With r2SCAN meta-GGA, we obtain for Pd<sub>2</sub>Ni in I4/mmm, tetragonal (spins antiparallel between neighbouring (001) planes) a magnetic moment per atom of 0.00 Bohr magnetons per atom.
With MS-PBEl, we obtain for SrCa<sub>4</sub>MgS<sub>6</sub> in C2/m, monoclinic (remark: doubtful: it includes the strain energy of another functional's geometry) a formation energy of -2.05 eV per atom.